{"compound": "hydroxylated monoclinic-phase HfO2(-111) slab with 2.3 on-top OH, 2.3 bridging OH and 2.3 H2O per nm²", "system": "reaction O-H* + Ti(OiPr)4 → O-Ti(OiPr)3* + iPrOH (first ligand exchange), 1.31 nm² slab cell", "method": "RPBE//r2SCAN+rVV10", "remark": "not checked against measurements; includes a rearrangement after desorption", "energy required to desorb the gaseous product [eV]": -0.82}
{"compound": "interstitial O near the Si(001)/SiO2 interface", "system": "7.0 Å into the Si from interface 1, bonded to 2 Si at charge 0", "method": "TASK", "remark": "one site in one model; shallow levels aren't counted", "stable charge state throughout the Si band gap [e]": 0.00}
{"compound": "ordered GeSe0.75S0.25", "space_group": "P-1", "system": "P substituting for Ge, ordered-alloy host, defect on the 2i Wyckoff position with 1 S and 2 Se neighbours (mean distance 2.53 Å), growth extreme that favours the defect, μ_P − μ_P(elemental) = -0.09 eV, μ_Ge − μ_Ge(elemental) = 0 eV", "method": "r2SCAN+rVV10 with HSE06 band edges", "remark": "not checked against measurements", "E_form at the VBM (q = +1) [eV]": 0.52, "E_form at the VBM (q = -1) [eV]": 2.22, "defect formation energy at mid-gap [eV]": 1.25}
{"compound": "a-In-Zn-O (cation ratio In:Zn = 1:5)", "system": "Zn atom (with a share of the trapped electrons; neighbours O at 1.98, 2.06 and 2.09 Å; nearest metal Zn at 2.60 Å; 1.67 Å from the defect) at an O vacancy (charge 0; the missing O was bonded to 1 In and 3 Zn; nearest metals Zn at 1.7 Å, Zn at 1.7 Å, Zn at 1.7 Å, In at 2.5 Å and In at 3.4 Å)", "method": "HSE06 ΔSCF on r2SCAN geometries", "remark": "not checked against measurements; a learned potential made the glass", "EB(Zn 2p) − ⟨EB(Zn 2p, defect-free film)⟩ [eV]": 0.04}